We ran MS2 on NiAs-type platinum monobismuthide and found that its density of states within about 0.2 eV of the Fermi level is 0.468 states/eV per atom and its mean Fermi velocity is 8.888 10⁵ m/s.

When In3Au (space group Fm-3m) is calculated with PBE, the density of states within about 0.2 eV of the Fermi level is 0.398 states/eV per atom.

We ran PBE on beta-nickel monoaluminide and found that its density of states within about 0.2 eV of the Fermi level is 0.418 states/eV per atom and its mean Fermi velocity is 7.288 10⁵ m/s.

We ran LDA on hafnium trichloride (HfCl3) (space group P63/mcm) (under an applied pressure of 0.5 GPa) (remark: doubtful) and found that its density of states within about 0.2 eV of the Fermi level is 0.370 states/eV per atom.

When SrGa3 (space group Pm-3m) is calculated with PBEsol (remark: doubtful), the density of states within about 0.2 eV of the Fermi level is 0.499 states/eV per atom and the mean Fermi velocity is 7.801 10⁵ m/s.

We ran PBEsol on WMoGe2Si2 (space group Cm) (+2.4% biaxial strain in the (010) plane) and found that its density of states within about 0.2 eV of the Fermi level is 0.218 states/eV per atom, its energy relative to the unstrained cell is 21.48 meV/atom and its mean in-plane stress, positive in tension is 9.542 GPa.

When WMoO5 (space group Amm2) is calculated with revTPSS, the density of states within about 0.2 eV of the Fermi level is 0.302 states/eV per atom.

When CoNiSi2 (space group P4mm) is calculated with PBE, the density of states within about 0.2 eV of the Fermi level is 0.459 states/eV per atom and the mean Fermi velocity is 3.410 10⁵ m/s.

When δ-tungsten mononitride (space group P-6m2) is calculated with r2SCAN+SOC, the density of states within about 0.2 eV of the Fermi level is 0.517 states/eV per atom.

We ran PBE on AgAl3 (space group C2/m) (started as P-1) and found that its density of states within about 0.2 eV of the Fermi level is 0.368 states/eV per atom.

When trigonal dititanium carbide (space group R-3m) is calculated with PBE, the density of states within about 0.2 eV of the Fermi level is 0.641 states/eV per atom and the mean Fermi velocity is 2.871 10⁵ m/s.

We ran r²SCAN on Nb3WC2 (space group Cm) and found that its density of states within about 0.2 eV of the Fermi level is 0.394 states/eV per atom.

We ran PBE on TiMoCoAu (space group P4mm) (-1.6% biaxial strain in the (001) plane) and found that its density of states within about 0.2 eV of the Fermi level is 0.968 states/eV per atom, its mean Fermi velocity is 2.735 10⁵ m/s, its energy relative to the unstrained cell is 6.091 meV/atom and its mean in-plane stress, positive in tension is -3.765 GPa.

When RbNbNCl (space group P-6m2) is calculated with r²SCAN (remark: doubtful: the k-mesh, or the interpolation on it, may be too coarse), the density of states within about 0.2 eV of the Fermi level is 0.574 states/eV per atom.

We ran r²SCAN on cesium (Cs) (space group Im-3m) and found that its density of states within about 0.2 eV of the Fermi level is 1.168 states/eV per atom and its mean Fermi velocity is 6.164 10⁵ m/s.

When Hf2ZrTi2N5 (space group I4/mmm) (biaxially strained by -0.75% in the (001) plane) is calculated with PBE, the density of states within about 0.2 eV of the Fermi level is 0.383 states/eV per atom.

When Pb2ZrNbO6 (space group P4/mmm) (applied [110]–[001] shear of +1.2%) is calculated with PBE (remark: doubtful: the cells may differ in a second way, such as a distortion that only some of them made, so their differences needn't come from the stated change), the density of states within about 0.2 eV of the Fermi level is 0.327 states/eV per atom.

When ordered Nb0.5Ta0.5Al3 (space group Cmmm) is calculated with r²SCAN, the density of states within about 0.2 eV of the Fermi level is 0.132 states/eV per atom, the shear modulus (Hill average) is 116.3 GPa, the Young's modulus (Hill average) is 273.5 GPa, the Poisson's ratio (Hill average) is 0.176, the longitudinal speed of sound in a polycrystal is 7.157 km/s and the transverse speed of sound in a polycrystal is 4.488 km/s.

We ran BLYP on titanium nitride (TiN) (space group P63/mmc) (+2% strain applied along the [11-20] axis) and found that its density of states within about 0.2 eV of the Fermi level is 0.531 states/eV per atom.

When PtGe3SeSTe2 (space group Pm) is calculated with RPBE, the density of states within about 0.2 eV of the Fermi level is 0.359 states/eV per atom.

When Nb2W2Mo (space group C2/m) (biaxially strained by -2% in the (001) plane) is calculated with rSCAN, the density of states within about 0.2 eV of the Fermi level is 0.481 states/eV per atom.

We ran PBEsol on Fe2PtNi2 (space group Cm) (biaxially strained by -1.5% in the (001) plane) and found that its density of states within about 0.2 eV of the Fermi level is 0.906 states/eV per atom, its spin polarisation near the Fermi level is -51.85 %, its largest spin moment on one atom is 2.627 μB, its energy relative to the unstrained cell is 5.553 meV/atom and its mean in-plane stress, positive in tension is -5.089 GPa.

We ran PBE on LaIrGe3 (space group I4mm) (in the LaIrSi3 lattice) and found that its density of states within about 0.2 eV of the Fermi level is 0.286 states/eV per atom, its Drude plasma energy (mean over directions) is 4.035 eV, its Drude plasma energy (in the basal plane) is 3.900 eV, its Drude plasma energy (along c) is 4.292 eV, its resistivity times mean free path, ρλ (mean over directions) is 19.33 10⁻¹⁶ Ω m² and its resistivity times mean free path, ρλ (in the basal plane) is 21.28 10⁻¹⁶ Ω m².

We ran revPBE on fluorite-type cobalt disilicide (biaxially strained by +0.5% in the (001) plane) and found that its density of states within about 0.2 eV of the Fermi level is 0.355 states/eV per atom, its mean Fermi velocity is 7.309 10⁵ m/s, its energy relative to the unstrained cell is 0.405 meV/atom and its mean in-plane stress, positive in tension is 1.010 GPa.